Computed values

PBEsol predicts that AgHfS₄Sc (#74) has a volume of 21.2 Å³/atom.